Calculated properties

formula; case; method; remark; result
gas-phase reaction Hf(N(CH3)2)3Cp + SiH(NH2)3 → HfH(N(CH3)2)2Cp + Si(NH2)3(N(CH3)2); "second reactant: a molecular model of a hydride on nitride; surface modeled: silicon nitride"; ωB97M-V//ωB97X-D3(BJ); not checked against measurements; "ΔH of reaction at 298 K 13.0 kJ mol⁻¹; Gibbs free energy of reaction at 100 °C and 1 bar 15.6 kJ mol⁻¹; Gibbs free energy of reaction at 200 °C and 1 bar 16.0 kJ mol⁻¹; Gibbs free energy of reaction at 300 °C and 1 bar 16.3 kJ mol⁻¹; Gibbs free energy of reaction at 400 °C and 1 bar 16.5 kJ mol⁻¹"
clean In2O3(111), bixbyite (D5_3) structure; reaction In* + 3 HCl(g) + PMe3(g) → In vacancy holding 3 H + InCl3(PMe3)(g) at a top In atom (originally bonded to 5 O), 1.78 nm² surface cell; rev-vdW-DF2//r2SCAN+rVV10; "not checked against measurements; the last uptake includes an O atom's return to its site"; energy of the overall reaction per atom removed -2.68 eV
gaseous MgBr(OH); name: bromo(hydroxo)magnesium; ωB97M-V//ωB97X-D3(BJ); -; "Br 4p character of the orbital vacated on vertical ionization 86 %; O 2p character of the orbital vacated on vertical ionization 13 %; RMS radius of the vertically ionized orbital 1.8 Å"
InGaZnO4 in a low-density amorphous state at 5.24 g/cm³; "Zn atom (bonded to 4 O; 3.74 Å from the defect) at interstitial H (charge -1; as H on metal; nearest metals Ga at 1.5 Å, Ga at 2.8 Å, Zn at 3.0 Å, Ga at 3.1 Å and Zn at 3.7 Å)"; DFT (r2SCAN); "not checked against measurements; a learned potential made the glass; usually not the lowest form at this charge; without the cell's charged background, about 0.2 eV higher per unit of positive charge; with the core hole its sign may differ"; "Zn 1s binding energy shift without final-state effects, relative to the Zn average in the defect-free film 0.03 eV; initial-state Zn 1s core-level binding energy shift relative to the same atom in the defect-free structure -0.02 eV"
fourth transition state in the aqueous cleavage of the Si-O bond of Si(NHSiH3)2(OH)-OSiH3 (a cluster model of silicon oxynitride) by water (helped by H3PO4); "3 further explicit waters, etchant at 1 mol/L, associative path; at this point: Si-O breaks"; B3LYP-D4/C-PCM; -; "Si-O bond distance (bond to the leaving group) 2.207 Å; magnitude of the imaginary frequency ν‡ 114 cm⁻¹"
amorphous multicomponent oxide with In, Ga and Zn cations in a mole ratio of 2:1:2; "O atom (bonded to 2 In and 1 Zn; 3.11 Å from the defect) at an O vacancy (charge 0; the missing O was bonded to 1 In, 1 Ga and 1 Zn; nearest metals Zn at 1.7 Å, In at 1.8 Å, Ga at 2.4 Å, Zn at 2.9 Å and In at 3.2 Å)"; DFT (r2SCAN); "such values missed their lab check; a learned potential made the glass"; "¹⁷O NMR quadrupolar coupling parameter C_Q 3.79 MHz; quadrupole asymmetry parameter η 0.85"
GaN; migration of the In_Ga–V_Ga pair, path: the lowest for long-range travel within one plane, charge -3; hybrid DFT (HSE06); "a rival form or path lies close; not checked against measurements"; "lowest principal value of the migration dipole tensor, P_saddle − ⟨P_ground⟩ with the ground state averaged over its orientations (positive when it dilates the lattice) -12.2 eV; intermediate principal value of the saddle-point elastic dipole tensor relative to the orientation-averaged ground state (positive = expansive) -3.8 eV; highest principal value of the activation elastic dipole tensor (saddle point minus orientation-averaged ground state, positive for expansion) 5.2 eV"
one S atom on free-standing monolayer h-BN with a divacancy; -; r2SCAN+rVV10; barely checked against measurements; "energy required to remove the atom from its most stable site to the free-atom state 6.74 eV; energy relative to an adatom on the pristine sheet (at its deepest site) -5.99 eV"